O29 Sc6 Si10 [P1̄] by r2SCAN -> electronic permittivity 3.16, lowest optical vibration at Γ 69 cm⁻¹, highest vibration at Γ, with the longitudinal shift 1204 cm⁻¹
Al1 B1 N2 [P2] by r2SCAN -> electronic permittivity 4.26, lowest optical vibration at Γ 57 cm⁻¹, highest vibration at Γ, with the longitudinal shift 1588 cm⁻¹, mean frequency of the polar vibrations 149 cm⁻¹
Cd3 Mg1 Te4 [Amm2] by HSEsol -> electronic permittivity 6.54, lowest optical vibration at Γ 30 cm⁻¹, highest vibration at Γ, with the longitudinal shift 267 cm⁻¹
PbGeTe2 [R3m] by r2SCAN -> electronic permittivity 29.10
Ca1 N3 Ta1 Zn1 [Cc] by HSE06 -> electronic permittivity 5.23, lowest optical vibration at Γ 118 cm⁻¹, highest vibration at Γ, with the longitudinal shift 887 cm⁻¹
Ge5 S18 [P2] by r2SCAN -> electronic permittivity 4.56
Al2 O13 Si2 Ti3 [P31m] by r2SCAN -> electronic permittivity 3.85, lowest optical vibration at Γ 97 cm⁻¹, highest vibration at Γ, with the longitudinal shift 1291 cm⁻¹
AgAuGa2S4 [Pbam] by r²SCANh -> electronic permittivity 5.73, lowest optical vibration at Γ 19 cm⁻¹, highest vibration at Γ, with the longitudinal shift 400 cm⁻¹
In1 Sb2 Se4 Te2 Tl3 [C2/m] by r2SCAN -> electronic permittivity 17.20, lowest optical vibration 32 cm⁻¹, highest vibration at Γ, with the longitudinal shift 191 cm⁻¹, largest principal refractive index 4.21, mean Born charge of In 4.69 e
Ga1 La1 N2 [P2₁2₁2₁] by r2SCAN -> electronic permittivity 7.58, lowest optical vibration at Γ 45 cm⁻¹, highest vibration at Γ, with the longitudinal shift 655 cm⁻¹, mean frequency of the polar vibrations 202 cm⁻¹
Cd3 Mg1 P8 Si4 [P1] by HSEsol -> electronic permittivity 8.65, lowest optical vibration at Γ 62 cm⁻¹, highest vibration at Γ, with the longitudinal shift 538 cm⁻¹
Fe1 Nb1 O4 [Pmmn] by HSE06, on the structure from r²SCAN+U -> electronic permittivity 5.70